Within r2SCAN+D3(BJ), bismuth at the copper position (BiCu) in wurtz-stannite CdCu$_2$SiS$_4$ (dopant: Bi, 25%) is found to have a computed largest E$_g$ near the Fermi energy of 0.443 eV and a computed ε(lowest unoccupied) − ε(highest occupied) of 0.443 eV. When undoped CdCu2SiS4 (orthorhombic, Pmn21) is measured, the band gap is 2.45 eV. Within HSE, a neutral vacancy on the oxygen sublattice (VO) (next to 1 Nb and 1 Sc) in Nb$_3$ScBa$_4$O$_{12}$ (Im$\bar{3}$m) (supercell size: 40 atoms) is found to have a density of states within about 0.4 eV of the Fermi energy of 0.244 states/eV per atom. Within PET-MAD-S 1.6 (machine-learned potential), the point defect Ba_Ac in Na2AcBiSe4 (#10) (site fraction 1/4) is found to have an energy of substitution of 0.71 eV. Within r²SCAN, magnesium at the tungsten position (MgW) in orthorhombic tungsten trioxide (Pbcn) (1 in every 8 substituted) (remark: doubtful: the run may have ended in a false, metastable or unconverged electronic or spin state) is found to have a net μ$_{spin}$ per cell of 2 μB and a maximum atom-resolved spin moment of 1.436 μB. TlLa$_5$Se$_2$S$_2$ (Cm) was studied in GGA-PBEsol, where its formation energy equals -1.74 eV atom⁻¹. Indium at the zinc position (InZn) (next to 12 Zn) in Zn$_7$Pd (Fm$\bar{3}$m) (1 in every 28 substituted) was studied in AM05, where its density of states within about 0.4 eV of the Fermi energy equals 0.277 states/eV per atom. Within r²SCAN, Sc substituting for Mo in cubic perovskite BaMoO3 (Pm-3m) (1 in 8) is found to have a lattice parameter along the a axis of 4.048 angstrom, an avg. dopant–NN distance (6 neighbors) of 2.078 angstrom and a relative change in volume per atom of 0.759 %. Within GGA-PBEsol, TaFeB (P-62m) is found to have a lattice parameter along the a axis of 5.906 angstrom, a c of 3.176 angstrom, a calculated density of 12.86 g cm⁻³, a mean nearest-neighbor separation of 2.251 angstrom and a min. internuclear distance of 2.125 angstrom. Experiment gives TaFeB (P-62m) a = 5.984, c = 3.195 Å (ZrNiAl type, X-ray diffraction). Hafnium at the yttrium position (HfY) (next to 12 Si) in PtY$_2$Si$_3$ (P6/mmm) (1 in every 8 substituted) was studied in GGA-PBEsol (remark: doubtful), where its energy of substitution equals 1.33 eV. The (111) surface of CrSc$_2$H$_6$ (Fm$\bar{3}$m) (film thickness 7.5 Å) was studied in r²SCAN, where its ionisation energy equals 3.09 eV. Within HSE, the (111) surface of L12 Mn3Sb (Pm-3m) (6.5 Å film) is found to have a computed band gap of 0.00 eV. Within optB86b-vdW, lead at the aluminum position (PbAl) (site 1 of 3) in Al$_9$Mg$_5$ (R$\bar{3}$m) (1 in every 36 substituted) (remark: doubtful: it includes the strain energy of another functional's geometry) is found to have an energy of substitution of 0.68 eV. PdGeTe (P2$_1$3) was studied in r²SCAN, where its density of states within about 0.4 eV of the Fermi energy equals 0.297 states/eV per atom. The (11$\bar{2}$0) surface of AlInV$_4$C$_2$ (P$\bar{6}$m2) (film thickness 7.3 Å) was studied in GGA-PBEsol, where its density of states within about 0.2 eV of the Fermi energy equals 0.838 states/eV per atom. Within HSE, AgPd$_2$La$_3$ (R$\bar{3}$c) is found to have a computed band gap of 0.00 eV. Within GGA-PBEsol, Sr6Ca6SnSi5 (P-6) is found to have an average volume per atom of 30.1 Å^3/atom.